First-principles data

reaction HI* → H* + I* on Al/Co-terminated CoAl(110) precovered with 3.3 I per nm², surface cell area 0.91 nm² by rev-vdW-DF2 (remark: the saddle is mainly another motion than the bond's breaking) => r(I···H) of the scissile bond in the transition structure 1.68 Å, transition-state imaginary-mode wavenumber with immobile slab atoms, sign dropped 32 cm^-1, net Bader charge on the adsorbate in the activated complex 0.07 e, ZPE difference between transition state and initial state -0.01 eV